DFT results

| Crystal | Space group | Case | Theory | Average screening contribution to the O 1s shift [eV] |
|---|---|---|---|---|
| rhombohedral CuTaO$_{3}$ | R-3c, no. 167 | element: O | r2SCAN meta-GGA | 1.04 |
| Sr3MgGe2O8 | C2/c | element: O | r2SCAN meta-GGA | 2.06 |